Q: What does PET-MAD-S 1.6 (machine-learned potential) give for P2 Rb4 Zn1 in R3̄m?
A: The formation energy is -0.5 eV/atom.

Q: What does DFT-PBEsol give for post-perovskite CaRhO₃?
A: The formation energy is -1.8 eV/atom.

Task: estimate the DFT-PBEsol result for C1 Cr1 Ti1 in R3m.
Answer: formation energy -0.4 eV/atom

Q: What does DFT (LDA) give for Al4 Ga1 N5 in Immm (remark: doubtful: it includes the strain energy of another functional's geometry)?
A: The formation energy is -1.3 eV/atom.

Task: estimate the DFT (r2SCAN) result for In1 Y1 Zn1 in P6̄2m.
Answer: formation energy -0.5 eV/atom

Task: estimate the DFT-PBEsol result for Y3Sc2GaSe6 in Cm.
Answer: formation energy -1.6 eV/atom

Q: What does DFT (r2SCAN) give for Au6 Ca1 La2 in P6/mmm?
A: The formation energy is -0.8 eV/atom.

Q: What does DFT-PBEsol give for clinopyroxene SrCoGe₂O₆?
A: The formation energy is -1.8 eV/atom.

Q: What does hybrid DFT (HSE06) give for Sr2Au3Ag in Cm (remark: doubtful: it includes the strain energy of another functional's geometry)?
A: The formation energy is -0.6 eV/atom.

Q: What does MACE-MPA-0 (machine-learned potential) give for Bi3 La4 Mg4 O2 Sb1 in Amm2?
A: The formation energy is -1.3 eV/atom.

Task: estimate the DFT (r2SCAN) result for Sc3Se in I-4.
Answer: formation energy -0.9 eV/atom

Q: What does PET-OMat-S (machine-learned potential) give for Ag2 Cl3 Cs3 I2 in I4/mmm?
A: The formation energy is -1.4 eV/atom.

Task: estimate the DFT (r2SCAN) result for Mg5Zn7Ge6O24 in P1.
Answer: formation energy -2.1 eV/atom

Q: What does DFT (LDA) give for Nb3Au in Pm-3n (remark: doubtful: it includes the strain energy of another functional's geometry)?
A: The formation energy is -0.1 eV/atom.

Q: What does hybrid DFT (HSE06) give for Cu1 In1 Se2 Sn1 Te2 in P1?
A: The formation energy is -0.4 eV/atom.

Q: What does hybrid DFT (HSE06) give for Cr1 Mo1 P4 in Cm?
A: The formation energy is -0.4 eV/atom.

Q: What does PBEsol+D3(BJ) give for orthorhombic CuGeO₃ (remark: doubtful: it includes the strain energy of another functional's geometry)?
A: The formation energy is -1.2 eV/atom.

Q: What does DFT-PBEsol give for Si2 Ta2 V1 in P4/mbm?
A: The formation energy is -0.6 eV/atom.

Task: estimate the DFT-PBEsol result for B4AsP3 in P-43m.
Answer: formation energy -0.3 eV/atom

Q: What does PET-OMat-S (machine-learned potential) give for Au12 Ge1 in Im3̄?
A: The formation energy is 0.0 eV/atom.

Q: What does TPSS give for Ba2 Hg1 P2 in Cmc2₁ (remark: doubtful: it includes the strain energy of another functional's geometry)?
A: The formation energy is -0.9 eV/atom.

Task: estimate the optB88-vdW result for LaPd3In2 in P63/mmc.
Answer: formation energy -0.7 eV/atom

Q: What does r2SCAN+D3(BJ)-ATM give for Ga4 Sc1 V2 in I4/mmm (remark: doubtful: it includes the strain energy of another functional's geometry)?
A: The formation energy is -0.5 eV/atom.

Task: estimate the DFT (r2SCAN) result for Cr1 Cs2 I6 In1 in Fm3̄m (remark: not the ground state).
Answer: formation energy -1.2 eV/atom